Simulation summary

We ran LDA on Cs2GeBr3Cl2I (space group Cm) (remark: doubtful: it includes the strain energy of another functional's geometry) and found that its energy of mixing from Cs2GeCl5I and Cs2GeBr5I in the I4mm structure is 4.453 meV/atom.